Simulation summary

HSE06+SOC run on Ag₃AsO₄ (P4̄3n) finished: electrical conductivity per relaxation time σ/τ of the undoped material at 900 K = 0.0060 ×10¹⁸ per Ω m s
r2SCAN run on TiCa₂O₄ (Fddd), at 300 K finished: lattice contribution to the thermal conductivity along a within one grain of size 100 nm = 3.2 W/(m·K), κL along b in a single 100 nm grain = 4.3 W/(m·K), κL along c in a single 100 nm grain = 4.6 W/(m·K)
r2SCAN+U+SOC run on NiMgO₃ (R3̄), CB electrons (remark: The electrons are so heavy that they may hop rather than move in bands, which the calculation assumes) finished: S (600 K, doping 1e+18 cm⁻³) = -879 μV K⁻¹, S (600 K, doping 1e+19 cm⁻³) = -680 μV K⁻¹, S (600 K, doping 1e+20 cm⁻³) = -482 μV K⁻¹, S (600 K, doping 1e+21 cm⁻³) = -284 μV K⁻¹
r2SCAN run on VAlO₄ (C2/m), at 300 K finished: lattice contribution to the thermal conductivity parallel to a = 14 W/(m·K), lattice contribution to the b-axis thermal conductivity = 20 W/(m·K), lattice thermal conductivity along the c axis = 11 W/(m·K)